First-principles data

* hexagonal YBaCsCl6 [P-6]: r2SCANh calculated energy gap 5.37 eV